According to optB88-vdW, the (010) face of Mg2HgS3 in Fdd2 (slab thickness = 6.1 Å) (remark: doubtful: it includes the strain energy of another functional's geometry) has a surface formation energy of 0.61 J/m^2.
According to r²SCAN, the (100) face of InGaN2 in Pmc2_1 (slab thickness = 8.3 Å) has a surface formation energy of 1.64 J/m^2.
At the SCAN+rVV10 level, the (100) face of CuIrS2 in C2/m (slab thickness = 11.7 Å) (remark: doubtful: it includes the strain energy of another functional's geometry) shows a surface formation energy of 1.15 J/m^2.
According to PET-MAD-S 1.6 (machine-learned potential), the (10-10) face of Pt3Sn in P6_3/mmc (slab thickness = 9.8 Å) has a surface formation energy of 1.30 J/m^2.
According to HSE06, the (010) face of Rb2SrSn2Se4 in C2/m (slab thickness = 4.2 Å) has a surface formation energy of 0.22 J/m^2.
According to HSE12s, the (100) face of Sr2TiO3F2 in P4/nmm (slab thickness = 7.5 Å) (remark: doubtful: it includes the strain energy of another functional's geometry) has a surface formation energy of 0.59 J/m^2.
According to optB88-vdW, the (100) face of LiNbWO6 in P-42_1m (slab thickness = 7.0 Å) (remark: doubtful: it includes the strain energy of another functional's geometry) has a surface formation energy of 1.11 J/m^2.
According to HSE06, the (010) face of BaSr2FeO5 in Immm (slab thickness = 5.8 Å) (remark: doubtful: it includes the strain energy of another functional's geometry) has a surface formation energy of 1.00 J/m^2.
At the r²SCAN level, the (010) face of CsCNSe in Pnma (slab thickness = 12.7 Å) shows a surface formation energy of 0.12 J/m^2.
According to PBEsol, the (100) face of CaPdAlSi2 in I-4m2 (slab thickness = 8.1 Å) has a surface formation energy of 1.25 J/m^2.
According to HSE06, the (10-10) face of LiAuH2 in R-3m (slab thickness = 9.1 Å) has a surface formation energy of 0.48 J/m^2.
At the WC level, the (001) surface of Ti3Ge in Cmcm (9.1 Å film) (remark: doubtful: it includes the strain energy of another functional's geometry) shows a surface formation energy of 2.01 J/m^2.
At the PBEsol level, the (101) face of BaAl2Si2 in I4/mmm (slab thickness = 8.0 Å) shows a surface formation energy of 0.77 J/m^2.
At the MS-PBEl level, the (100) face of Rb2PdSSe in Cmc2_1 (slab thickness = 7.4 Å) (remark: doubtful: it includes the strain energy of another functional's geometry) shows a surface formation energy of 0.52 J/m^2.
According to r²SCAN, the (100) face of Pb2Cd2SnSe5 in R-3m (slab thickness = 10.7 Å) has a surface formation energy of 0.47 J/m^2.
At the HSE12s level, the (10-11) surface of AlB2-type TiB2 in P6/mmm (8.1 Å film) (remark: doubtful: it includes the strain energy of another functional's geometry) shows a surface formation energy of 3.43 J/m^2.
At the r²SCAN level, the (001) surface of AmP in Fm-3m (11.3 Å film) shows a surface formation energy of 0.81 J/m^2.
At the HSE12s level, the (001) face of Au4Si in C222_1 (slab thickness = 7.8 Å) (remark: doubtful: it includes the strain energy of another functional's geometry) shows a surface formation energy of 0.88 J/m^2.
According to PBEsol, the (110) surface of MnFeAl2 in Cmcm (8.1 Å film) has a surface formation energy of 2.00 J/m^2.
According to PET-OMat-S (machine-learned potential), the (001) surface of BeTl2GeTe4 in I-42m (9.8 Å film) has a surface formation energy of 0.39 J/m^2.
At the TM level, the (110) face of Ti2MoCu in Fm-3m (slab thickness = 8.7 Å) (remark: doubtful: it includes the strain energy of another functional's geometry) shows a surface formation energy of 2.52 J/m^2.
According to HSE06, the (001) face of BaPdGe in P2_13 (slab thickness = 10.1 Å) (remark: doubtful: it includes the strain energy of another functional's geometry) has a surface formation energy of 0.88 J/m^2.
At the PET-MAD-S 1.6 (machine-learned potential) level, the (110) face of Sc5Pt4Ga in P4/mmm (slab thickness = 9.3 Å) shows a surface formation energy of 1.17 J/m^2.
At the r²SCAN level, the (100) face of InMnF3 in Ama2 (slab thickness = 6.1 Å) (remark: not the ground state) shows a surface formation energy of 0.23 J/m^2.
According to HSE06, the (11-20) face of Ti4SbN2S in P-6m2 (slab thickness = 4.8 Å) (remark: doubtful: it includes the strain energy of another functional's geometry) has a surface formation energy of 1.51 J/m^2.
At the rev-vdW-DF2 level, the (11-20) surface of WTiSi2C4 in P3m1 (6.3 Å film) (remark: doubtful: it includes the strain energy of another functional's geometry) shows a surface formation energy of 2.33 J/m^2.
At the r²SCAN level, the (0001) face of hexagonal potassium bismuthide in P6_3/mmc (slab thickness = 16.3 Å) shows a surface formation energy of 0.20 J/m^2.
According to LDA, the (100) face of Ti4N3 in I4/mmm (slab thickness = 10.4 Å) (remark: doubtful: it includes the strain energy of another functional's geometry) has a surface formation energy of 1.98 J/m^2.
At the PBEsol+D3(BJ) level, the (10-10) face of Cs2CaCdI6 in P-3m1 (slab thickness = 14.3 Å) (remark: doubtful: it includes the strain energy of another functional's geometry) shows a surface formation energy of 0.16 J/m^2.
According to rVV10, the (100) surface of SrIr2Ge2 in I4/mmm (4.2 Å film) (remark: doubtful: it includes the strain energy of another functional's geometry) has a surface formation energy of 1.38 J/m^2.
At the MACE-MPA-0 (machine-learned potential) level, the (001) face of V4W5 in C2/m (slab thickness = 6.5 Å) shows a surface formation energy of 3.79 J/m^2.
At the PET-OMat-S (machine-learned potential) level, the (110) face of BaAs2Te2Se6 in P-1 (slab thickness = 8.6 Å) shows a surface formation energy of 0.10 J/m^2.